First-principles data

Formula  Space group  Method  Result  experiment
Ce₃Ni₃Sb₄  I-43d  HSE06  calculated bandgap 0.87 eV  -
K₁₆Cd₈OTe₁₅  Pmn2₁  r2SCAN+rVV10  modulus of rigidity 7 GPa; E-modulus 18 GPa  -
MgBe₂(PO₄)₂(01-11) surface  P-3  r2SCAN  γ_surf 0.63 J m⁻²  -
Na2SnSe3  Cmc21  r2SCAN+rVV10  crystal density 3.65 g/cc; decomposition energy (negative if stable) 57 meV atom⁻¹; cohesive energy Ec 3.20 eV atom⁻¹  Na2SnSe3 (orthorhombic): density 3.86 g/cm³ (single crystal, calculated from X-ray cell)